DFT results

1. YGe2NbO6 (Amm2, No. 38): HISS calculated band gap 4.55 eV
2. PdCu3, (100) film, about 7 Å thick, with Zn for the outermost Cu: DFT-HSE06 calculated band gap 0.00 eV
3. (001)-oriented RhCa2F8 surface (C2/m, No. 12), 4.2 Å film: HSE12s calculated band gap 3.13 eV
4. Y6SiC2I6 (C2/m, No. 12): HSE06+D3(BJ) calculated band gap 1.00 eV
5. Au5CaGe2 (Immm, No. 71): r2SCAN+SOC calculated band gap 0.00 eV
6. RuMnNbTi (F-43m, No. 216): HISS calculated band gap 0.00 eV
7. (101)-oriented PdCoTi4 surface (P4/mmm, No. 123), 11.4 Å film: WC calculated band gap 0.00 eV
8. Pb6CdZnZr10 (P-31m, No. 162): BEEF-vdW calculated band gap 0.00 eV
9. Mo10W (C2/m, No. 12): r2SCAN+SOC calculated band gap 0.00 eV
10. (010)-oriented Al2Cs2P2S surface (C2/m, No. 12), 7.9 Å film: DFT-PBEsol calculated band gap 1.73 eV
11. FeIrPt6 (I4/mmm): DFT-HSE06 calculated band gap 0.00 eV
12. NbRuP (Pnma), (001) surface, 7.1 Å film: BEEF-vdW calculated band gap 0.00 eV
13. ScLaP2, (11-20) slab, about 12 Å thick (on the ordered crystal's own axes), with Y for the outermost La: DFT-PBEsol calculated band gap 0.00 eV
14. NbCuO3 (P21/c, No. 14): DFT-HSE06 calculated band gap 1.83 eV [observed: NbCuO3 (C2/m): band gap 2.0 eV (approximate value)]
15. ordered CdS0.8Se0.2 (I-4, No. 82): SOGGA calculated band gap 0.86 eV
16. InAg2Au (P-3m1, No. 164): r2SCAN+rVV10 calculated band gap 0.00 eV